Simulation summary

r2SCAN meta-GGA gives the (100) cubic Cu₇Zn₁₆Zr₆ surface (space group Fm3̄m) a surface energy of 1.7 J/m².

HSEsol predicts that orthorhombic Ca₄O₃₂TcV₈Zr₃ (space group Fmm2) (remark: the magnetic order is undecided) has a net magnetic moment of 0.1 μB per atom.

the study of a defect (r2SCAN+rVV10, against HSE06's band edges) predicts that a substitutional Sb impurity at the Te site in tetragonal Al₂GeTe (space group I4̄2d) has a defect's formation energy in mid-gap, under the growth that favours it of 0.26 eV.

r2SCAN+rVV10 predicts that AgS2 (space group P21/c) has a theoretical band gap of 1.4 eV.